HSE06 hybrid DFT run on monoclinic ZrO₂ (P2₁/c), complex of Ta replacing Zr and Ca replacing Zr, charge -2, spin 1/2, about C1 symmetry, nucleus: Ta with 7 O at 1.97 to 2.25 Å, part of the defect and with the most spin (remark: transition-metal guests' couplings missed their lab check; the orbital term is left out, and may be large; the isotropic part lacks core polarization; in a test radical the isotropic part was over 25% off the all-electron value) finished: dipolar hyperfine coupling constant of ¹⁸¹Ta (T in A∥ = a_iso + 2T) = -67.1 MHz
r²SCAN on HSE06 geometries run on ordered Hf₀.₅Zr₀.₅O₂ (Pc), complex of Ta replacing Hf and Al replacing Zr, polar orthorhombic phase, Hf and Zr in alternate (001) planes, charge +1, spin 1/2, about C1 symmetry, nucleus: Ta with 7 O at 1.93 to 2.22 Å, part of the defect, 3.25 Å from the atom with the most spin (remark: transition-metal guests' couplings missed their lab check; a lower, rearranged state exists; the isotropic part lacks core polarization; in a test radical the isotropic part was over 25% off the all-electron value) finished: dipolar hyperfine coupling constant of ¹⁸¹Ta (T in A∥ = a_iso + 2T) = 0.43 MHz
HSE06 hybrid DFT run on Al1 N1, Ta replacing Al, charge -1, spin 3/2, about Cs symmetry, nucleus: Ta with 5 N at 2.08 to 2.79 Å, part of the defect and with the most spin (remark: transition-metal guests' couplings missed their lab check; sensitive to the k-mesh; rough, as it's sensitive to the k-mesh; the orbital term is left out, and may be large; the isotropic part lacks core polarization; in a test radical the isotropic part was over 25% off the all-electron value) finished: dipolar hyperfine coupling constant of ¹⁸¹Ta (T in A∥ = a_iso + 2T) = 28.3 MHz
PBEsol on HSE06 geometries run on monoclinic HfO2 (P21/c), In on Hf's site next to Ta on Hf's site, charge -1, spin 1/2, about C1 symmetry, nucleus: Ta with 7 O at 2.01 to 2.23 Å, part of the defect and with the most spin (remark: transition-metal guests' couplings missed their lab check; the orbital term is left out, and may be large; the isotropic part lacks core polarization) finished: dipolar hyperfine coupling constant of ¹⁸¹Ta (T in A∥ = a_iso + 2T) = 67.7 MHz